DFT results

Rb3VO8C (Cm, No. 8), electrons / HSE06 with spin–orbit coupling (remark: The electrons are so heavy that they may hop rather than move in bands, which the calculation assumes) / Seebeck coefficient S at T = 300 K and doping concentration 1e+18 cm⁻³ -714 μV/K / Seebeck coefficient S at T = 300 K and doping concentration 1e+19 cm⁻³ -516 μV/K / Seebeck coefficient S at T = 300 K and doping concentration 1e+20 cm⁻³ -319 μV/K / Seebeck coefficient S at T = 300 K and doping concentration 1e+21 cm⁻³ -129 μV/K
LiRbS (P4/nmm, No. 129), holes / r²SCAN with spin–orbit coupling / Seebeck coefficient S at T = 300 K and doping concentration 1e+18 cm⁻³ 608 μV/K / Seebeck coefficient S at T = 300 K and doping concentration 1e+19 cm⁻³ 412 μV/K / Seebeck coefficient S at T = 300 K and doping concentration 1e+20 cm⁻³ 235 μV/K / Seebeck coefficient S at T = 300 K and doping concentration 1e+21 cm⁻³ 108 μV/K
C8H8BF2LiN2O4 (P21/m), electrons / HSE06 with spin–orbit coupling (remark: The electrons are so heavy that they may hop rather than move in bands, which the calculation assumes) / Seebeck coefficient S at T = 300 K and doping concentration 1e+18 cm⁻³ -756 μV/K / Seebeck coefficient S at T = 300 K and doping concentration 1e+19 cm⁻³ -558 μV/K / Seebeck coefficient S at T = 300 K and doping concentration 1e+20 cm⁻³ -358 μV/K / Seebeck coefficient S at T = 300 K and doping concentration 1e+21 cm⁻³ -151 μV/K
Cu2ZnSnS4 (I-42m), electrons / r²SCAN with spin–orbit coupling (remark: The undoped crystal's own electrons and holes change the coefficient by 10 μV/K or more up to 10¹⁸ per cm³ at 600 K and up to 10¹⁹ at 900 K, and the second set's often at heavier doping and lower temperature too. Those values hang on the gap, and on giving electrons and holes the same relaxation time. r2SCAN usually makes a gap too narrow. HSE06 gives these bands a gap of 1.16 eV) / Seebeck coefficient S at T = 300 K and doping concentration 1e+18 cm⁻³ -222 μV/K / Seebeck coefficient S at T = 300 K and doping concentration 1e+19 cm⁻³ -83 μV/K / Seebeck coefficient S at T = 300 K and doping concentration 1e+20 cm⁻³ -45 μV/K
AgPSe3 (C2/m, No. 12), electrons / r²SCAN with spin–orbit coupling (remark: The undoped crystal's own electrons and holes change the coefficient by 10 μV/K or more up to 10¹⁹ per cm³ at 900 K, and the second set's often at heavier doping and lower temperature too. Those values hang on the gap, and on giving electrons and holes the same relaxation time. r2SCAN usually makes a gap too narrow. HSE06 gives these bands a gap of 1.53 eV) / Seebeck coefficient S at T = 300 K and doping concentration 1e+18 cm⁻³ -557 μV/K / Seebeck coefficient S at T = 300 K and doping concentration 1e+19 cm⁻³ -362 μV/K / Seebeck coefficient S at T = 300 K and doping concentration 1e+20 cm⁻³ -193 μV/K / Seebeck coefficient S at T = 300 K and doping concentration 1e+21 cm⁻³ -80 μV/K
Cd2P2O7 (P-1), electrons / r²SCAN with spin–orbit coupling / Seebeck coefficient S at T = 300 K and doping concentration 1e+18 cm⁻³ -386 μV/K / Seebeck coefficient S at T = 300 K and doping concentration 1e+19 cm⁻³ -197 μV/K / Seebeck coefficient S at T = 300 K and doping concentration 1e+20 cm⁻³ -61 μV/K
Na3RhN6O12 (R-3m, No. 166), electrons / HSE06 with spin–orbit coupling (remark: The electrons are so heavy that they may hop rather than move in bands, which the calculation assumes) / Seebeck coefficient S at T = 300 K and doping concentration 1e+18 cm⁻³ -801 μV/K / Seebeck coefficient S at T = 300 K and doping concentration 1e+19 cm⁻³ -602 μV/K / Seebeck coefficient S at T = 300 K and doping concentration 1e+20 cm⁻³ -403 μV/K / Seebeck coefficient S at T = 300 K and doping concentration 1e+21 cm⁻³ -200 μV/K
rhombohedral BaBiO3 (R-3), holes / HSE06 with spin–orbit coupling / Seebeck coefficient S at T = 300 K and doping concentration 1e+18 cm⁻³ 658 μV/K / Seebeck coefficient S at T = 300 K and doping concentration 1e+19 cm⁻³ 459 μV/K / Seebeck coefficient S at T = 300 K and doping concentration 1e+20 cm⁻³ 260 μV/K / Seebeck coefficient S at T = 300 K and doping concentration 1e+21 cm⁻³ 63 μV/K
BaSb (P-62m, No. 189), electrons / HSE06 with spin–orbit coupling / Seebeck coefficient S at T = 300 K and doping concentration 1e+18 cm⁻³ -416 μV/K / Seebeck coefficient S at T = 300 K and doping concentration 1e+19 cm⁻³ -228 μV/K / Seebeck coefficient S at T = 300 K and doping concentration 1e+20 cm⁻³ -94 μV/K / Seebeck coefficient S at T = 300 K and doping concentration 1e+21 cm⁻³ -46 μV/K
Sc2O2Te (I4/mmm), electrons / HSE06 with spin–orbit coupling / Seebeck coefficient S at T = 300 K and doping concentration 1e+18 cm⁻³ -592 μV/K / Seebeck coefficient S at T = 300 K and doping concentration 1e+19 cm⁻³ -393 μV/K / Seebeck coefficient S at T = 300 K and doping concentration 1e+20 cm⁻³ -196 μV/K / Seebeck coefficient S at T = 300 K and doping concentration 1e+21 cm⁻³ -37 μV/K
B2 OsTi (Pm-3m, No. 221), holes / r²SCAN with spin–orbit coupling (remark: The undoped crystal's own electrons and holes change the coefficient by 10 μV/K or more up to 10²¹ per cm³ at 300 K, up to 10²¹ at 600 K and up to 10²¹ at 900 K, and the second set's often at heavier doping and lower temperature too. Those values hang on the overlap, and on giving electrons and holes the same relaxation time. HSE06 gives these bands no gap) / Seebeck coefficient S at T = 300 K and doping concentration 1e+18 cm⁻³ 3 μV/K / Seebeck coefficient S at T = 300 K and doping concentration 1e+19 cm⁻³ 3 μV/K / Seebeck coefficient S at T = 300 K and doping concentration 1e+20 cm⁻³ 3 μV/K / Seebeck coefficient S at T = 300 K and doping concentration 1e+21 cm⁻³ 4 μV/K
monoclinic Al2SrSi2O8 (C2/c, No. 15), electrons / HSE06 with spin–orbit coupling / Seebeck coefficient S at T = 300 K and doping concentration 1e+18 cm⁻³ -395 μV/K / Seebeck coefficient S at T = 300 K and doping concentration 1e+19 cm⁻³ -205 μV/K / Seebeck coefficient S at T = 300 K and doping concentration 1e+20 cm⁻³ -63 μV/K
C10H16Li4N2O10 (P-1), electrons / r²SCAN with spin–orbit coupling (remark: The electrons are so heavy that they may hop rather than move in bands, which the calculation assumes) / Seebeck coefficient S at T = 300 K and doping concentration 1e+18 cm⁻³ -759 μV/K / Seebeck coefficient S at T = 300 K and doping concentration 1e+19 cm⁻³ -560 μV/K / Seebeck coefficient S at T = 300 K and doping concentration 1e+20 cm⁻³ -361 μV/K / Seebeck coefficient S at T = 300 K and doping concentration 1e+21 cm⁻³ -153 μV/K
In2Ba3O5F2 (I4/mmm, No. 139), electrons / r²SCAN with spin–orbit coupling / Seebeck coefficient S at T = 300 K and doping concentration 1e+18 cm⁻³ -381 μV/K / Seebeck coefficient S at T = 300 K and doping concentration 1e+19 cm⁻³ -194 μV/K / Seebeck coefficient S at T = 300 K and doping concentration 1e+20 cm⁻³ -63 μV/K
ZnN2H6Se4 (P2_1, No. 4), electrons / HSE06 with spin–orbit coupling / Seebeck coefficient S at T = 300 K and doping concentration 1e+18 cm⁻³ -533 μV/K / Seebeck coefficient S at T = 300 K and doping concentration 1e+19 cm⁻³ -336 μV/K / Seebeck coefficient S at T = 300 K and doping concentration 1e+20 cm⁻³ -148 μV/K / Seebeck coefficient S at T = 300 K and doping concentration 1e+21 cm⁻³ -31 μV/K
SnCuDy (P6_3mc, No. 186), electrons / HSE06 / Seebeck coefficient S at T = 300 K and doping concentration 1e+18 cm⁻³ -10 μV/K / Seebeck coefficient S at T = 300 K and doping concentration 1e+19 cm⁻³ -10 μV/K / Seebeck coefficient S at T = 300 K and doping concentration 1e+20 cm⁻³ -11 μV/K / Seebeck coefficient S at T = 300 K and doping concentration 1e+21 cm⁻³ -11 μV/K
Nb3Sb2Te5 (I-43m, No. 217), electrons / r²SCAN with spin–orbit coupling (remark: The undoped crystal's own electrons and holes change the coefficient by 10 μV/K or more up to 10¹⁹ per cm³ at 900 K, and the second set's often at heavier doping and lower temperature too. Those values hang on the gap, and on giving electrons and holes the same relaxation time. r2SCAN usually makes a gap too narrow. HSE06 gives these bands a gap of 1.17 eV) / Seebeck coefficient S at T = 300 K and doping concentration 1e+18 cm⁻³ -534 μV/K / Seebeck coefficient S at T = 300 K and doping concentration 1e+19 cm⁻³ -345 μV/K / Seebeck coefficient S at T = 300 K and doping concentration 1e+20 cm⁻³ -194 μV/K / Seebeck coefficient S at T = 300 K and doping concentration 1e+21 cm⁻³ -67 μV/K
ordered CuGaTe1.5Se0.5 (C2, No. 5), electrons / r²SCAN with spin–orbit coupling (remark: The undoped crystal's own electrons and holes change the coefficient by 10 μV/K or more up to 10¹⁸ per cm³ at 900 K, and the second set's often at heavier doping and lower temperature too. Those values hang on the gap, and on giving electrons and holes the same relaxation time. r2SCAN usually makes a gap too narrow. HSE06 gives these bands a gap of 1.19 eV) / Seebeck coefficient S at T = 300 K and doping concentration 1e+18 cm⁻³ -192 μV/K / Seebeck coefficient S at T = 300 K and doping concentration 1e+19 cm⁻³ -106 μV/K / Seebeck coefficient S at T = 300 K and doping concentration 1e+20 cm⁻³ -64 μV/K
In3GeO6 (Cmc2_1, No. 36), electrons / r²SCAN with spin–orbit coupling (remark: The undoped crystal's own electrons and holes change the coefficient by 10 μV/K or more up to 10²¹ per cm³ at 300 K, up to 10²¹ at 600 K and up to 10²¹ at 900 K, and the second set's often at heavier doping and lower temperature too. Those values, of which some even have their sign reversed, hang on the overlap, and on giving electrons and holes the same relaxation time. r2SCAN can close a real gap. HSE06 gives these bands no gap) / Seebeck coefficient S at T = 300 K and doping concentration 1e+18 cm⁻³ 0 μV/K / Seebeck coefficient S at T = 300 K and doping concentration 1e+19 cm⁻³ 0 μV/K / Seebeck coefficient S at T = 300 K and doping concentration 1e+20 cm⁻³ 0 μV/K / Seebeck coefficient S at T = 300 K and doping concentration 1e+21 cm⁻³ 1 μV/K
BiSbF8 (P2_1/m, No. 11), holes / r²SCAN with spin–orbit coupling (remark: The holes are so heavy that they may hop rather than move in bands, which the calculation assumes) / Seebeck coefficient S at T = 300 K and doping concentration 1e+18 cm⁻³ 720 μV/K / Seebeck coefficient S at T = 300 K and doping concentration 1e+19 cm⁻³ 521 μV/K / Seebeck coefficient S at T = 300 K and doping concentration 1e+20 cm⁻³ 324 μV/K / Seebeck coefficient S at T = 300 K and doping concentration 1e+21 cm⁻³ 137 μV/K
hafnon (HfSiO4), electrons / r²SCAN with spin–orbit coupling / Seebeck coefficient S at T = 300 K and doping concentration 1e+18 cm⁻³ -777 μV/K / Seebeck coefficient S at T = 300 K and doping concentration 1e+19 cm⁻³ -579 μV/K / Seebeck coefficient S at T = 300 K and doping concentration 1e+20 cm⁻³ -380 μV/K / Seebeck coefficient S at T = 300 K and doping concentration 1e+21 cm⁻³ -180 μV/K
cubic Ag2O (Pn-3m, No. 224), electrons / HSE06 with spin–orbit coupling / Seebeck coefficient S at T = 300 K and doping concentration 1e+18 cm⁻³ -410 μV/K / Seebeck coefficient S at T = 300 K and doping concentration 1e+19 cm⁻³ -219 μV/K / Seebeck coefficient S at T = 300 K and doping concentration 1e+20 cm⁻³ -71 μV/K
IrSbSe (Pca21), electrons / r²SCAN with spin–orbit coupling (remark: The undoped crystal's own electrons and holes change the coefficient by 10 μV/K or more up to 10¹⁸ per cm³ at 900 K, and the second set's often at heavier doping and lower temperature too. Those values hang on the gap, and on giving electrons and holes the same relaxation time. r2SCAN usually makes a gap too narrow. HSE06 gives these bands a gap of 1.55 eV) / Seebeck coefficient S at T = 300 K and doping concentration 1e+18 cm⁻³ -439 μV/K / Seebeck coefficient S at T = 300 K and doping concentration 1e+19 cm⁻³ -246 μV/K / Seebeck coefficient S at T = 300 K and doping concentration 1e+20 cm⁻³ -89 μV/K / Seebeck coefficient S at T = 300 K and doping concentration 1e+21 cm⁻³ -49 μV/K
In6PtSi2O9 (Fm-3m, No. 225), electrons / r²SCAN with spin–orbit coupling / Seebeck coefficient S at T = 300 K and doping concentration 1e+18 cm⁻³ -470 μV/K / Seebeck coefficient S at T = 300 K and doping concentration 1e+19 cm⁻³ -276 μV/K / Seebeck coefficient S at T = 300 K and doping concentration 1e+20 cm⁻³ -108 μV/K / Seebeck coefficient S at T = 300 K and doping concentration 1e+21 cm⁻³ -29 μV/K